Calculated properties

| Formula | Space group | System | Functional | Remark | Substitution energy E_sub [eV] |
|---|---|---|---|---|---|
| triclinic WNb4TiC4 | P-1 | Hf_Ti defect, substitution level 1/4 | SevenNet-l3i5 (machine-learned potential) | - | 0.10 |
| alpha-PbO2-type GeO2 | - | Co_Ge defect, substitution level 1/8 | r2SCAN meta-GGA | - | 3.33 |
| trigonal ordered SnS1.6Se0.4 | P-3m1 | Bi_Sn defect (site 1 of 3), substitution level 1/15 | rVV10 | - | 0.99 |
| tetragonal Zr3MgN4 | I4/mmm | As_N defect (next to 2 Mg and 4 Zr), substitution level 1/20 | BEEF-vdW | doubtful: it includes the strain energy of another functional's geometry | 4.23 |
| γ′-Co3Ta | - | Re_Ta defect, substitution level 1/8 | SevenNet-l3i5 (machine-learned potential) | - | 1.36 |
| trigonal WTa2TiN4 | P3m1 | Nb_Ta defect (site 1 of 2), substitution level 1/8 | r2SCAN meta-GGA | - | -0.05 |
| tetragonal Ir2LaB2N | I4/mmm | Rh_Ir defect, substitution level 1/10 | r2SCAN+SOC | - | -0.06 |
| VW2 | I4/mmm | Mn substituting for V, 1 in 9 | r2SCAN meta-GGA | - | 0.85 |